Calculated properties

- tetragonal ScPd5As (P4/mmm), Si at the As position (Si_As), 1 in 4: MACE-MPA-0 (machine-learned potential) substitution energy E_sub -0.7 eV
- In2SeS (Pmn21), sheet, 2 layers: HSE06+D3 EA 4.3 eV
- trigonal AlB5P4As2 (P3m1), neutral As-site vacancy (V_As) (3-fold site), 36-atom cell, from the pure elements: PET-OMat-S (machine-learned potential) E_f 2.4 eV
- tetragonal SrPdCuAsSb (P4/nmm): PBEsol mean atomic volume 21 Å^3/atom
- trigonal ZrPt2Se6 (P-3m1), Hf at the Zr position (Hf_Zr), 1 in 4: r²SCAN+D3(BJ) substitution energy E_sub 0.0 eV
- MoP (P-6m2): HSE06 electronic density of states near the Fermi level (within about 0.4 eV) 0.312 states/eV per atom
- PtGeS (Pca21), (100) surface, 11.7 Å film: PBEsol EA 4.9 eV
- tetragonal tungsten digermanide(101) slab (I4/mmm), 15.3 Å film: r²SCAN+SOC WF 4.9 eV
- tetragonal Ga5As4Sb (I-4): PBEsol B0 65 GPa
- monoclinic Pt2Cu4Al (Cm): HSE06 calculated Eg 0.0 eV
- SrCa2Al, (110) film, about 8 Å thick (on the ordered crystal's own axes), with Y for the outermost Ca: AM05 WF 2.4 eV
- Ti3Ge2 (P4/mbm), (100) surface, 10.1 Å film: MS0 WF 3.9 eV
- monoclinic Li2NbO3(010) slab (C2/m), 13.2 Å film: r2SCAN calculated smallest direct gap 1.194 eV
- monoclinic Al2V2O7(001) slab (C2/c), 14.5 Å film: MGGAC net spin moment 0.2 μB per atom
- tetragonal ZrAg2In (P4mm), neutral Zr antisite on the Ag site (Zr_Ag) (12-fold site), 32-atom cell: r2SCAN mean outward displacement of first-shell atoms from the defect site 0.033 Å, maximum host-atom displacement Δr_max 0.110 Å
- MgNi2Te3 (P6322): WC electronic density of states near the Fermi level (within about 0.4 eV) 0.617 states/eV per atom, Hill-averaged shear modulus GH 27.18 GPa, Young's modulus E in the Hill approximation 73.55 GPa, highest phonon frequency at q = 0 for the cell used in the calculation 292.0 cm-1, polycrystalline Poisson's ratio ν (Hill average) 0.353, isotropic aggregate VP 4.117 km/s
- monoclinic ZrICl (C2/m), 2D form, 2 layers: HSE06+D3 EA 3.3 eV
- monoclinic Sc6SiSe5(010) slab (C2/m), 17.2 Å film: LDA (remark: doubtful: it includes the strain energy of another functional's geometry) γ_surf 1.1 J/m²
- orthorhombic TaNb12Sb3 (Pmmm), neutral Nb-site vacancy (V_Nb) (site 1 of 5), 32-atom cell: HSE06 electronic density of states near the Fermi level (within about 0.4 eV) 0.647 states/eV per atom
- rhombohedral Ta2AlC (R3m), neutral C-site vacancy (V_C), 28-atom cell, from the pure elements: r2SCAN E_f 2.3 eV
- tetragonal LaRh2PtB (P4/mmm), neutral Pt-site vacancy (V_Pt), 30-atom cell: optB88-vdW electronic density of states near the Fermi level (within about 0.4 eV) 0.244 states/eV per atom
- orthorhombic Ca2IrRhZn4 (Amm2): PBEsol mean atomic volume 18 Å^3/atom
- rhombohedral V2Mo2Al3(0001) slab (R-3m), 18.4 Å film: AM05 electronic density of states near the Fermi level (within about 0.2 eV) 0.786 states/eV per atom
- cubic thallium astatide(001) slab (Fm-3m), 10.5 Å film: PBEsol calculated Eg 1.6 eV